First-principles data

ordered W0.5Mo0.5 (Cmme) by DFT (PBEsol) → lattice constant a 3.141 Å, lattice constant b 4.448 Å, lattice constant c 8.900 Å, density 14.95 g/cm³, mean distance to the nearest neighbour 2.717 Å, shortest distance between two atoms 2.712 Å
LiRh2As (Fm-3m), Pt substituting for Rh, 1 in 16 by DFT (PBEsol) → substitution energy 0.74 eV